First-principles data

K$_6$H$_4$ClF (C2/m)
functional: PBEsol
static ε$_r$: 8.4

SrPb2Te3 (Immm)
functional: PBEsol
static ε$_r$: 62.4

GaAl$_5$P$_5$As (P1)
functional: PBEsol
static ε$_r$: 11.1

VTaMgO$_6$ (Cm)
functional: PBEsol
static ε$_r$: 34.4

RbCsH$_2$Br$_4$ (I422)
functional: PBEsol
static ε$_r$: 7.5

InAsO$_4$ (I4$_1$/amd)
functional: PBEsol
static ε$_r$: 11.0

CdZn4S3Se2 (I-4m2)
functional: PBEsol
remark: doubtful
static ε$_r$: 10.0

wolframite-type TaGaO$_4$ (P2/c)
functional: PBEsol
static ε$_r$: 22.5